interstitial N at the coincidence interface of Al3Sc(111) with N-terminated wurtzite AlN(000-1), Γ = 1/1.16 atoms/nm², 4:13 interface supercell, twisted by 13.9°, AlN lattice strained 3.2% and 3.2% | r2SCAN (remark: not checked against measurements; an idealized interface, with no sites tried inside the AlN; the fracture surfaces are metastable; the conductor would break within itself first) | free-surface segregation energy from an interstitial site in bulk Al3Sc (negative if bound), solute on the Al3Sc fracture surface -1.20 eV